Computed values

HgO in Pm-3m; PBEsol+SOC; mean density of states in a window of roughly ±0.2 eV centred on EF: 0.526 states/eV per atom; mean carrier speed at the Fermi energy: 1.818 10⁵ m/s
rhombohedral RuInF6 in R-3m; PBEsol (remark: not the ground state); Hill shear modulus: 5.36 GPa; Young's modulus (Voigt–Reuss–Hill average): 14.24 GPa; elastic constant C11: 22.28 GPa; elastic constant C12: 14.65 GPa; elastic constant C13: 5.33 GPa; elastic constant C33: 28.85 GPa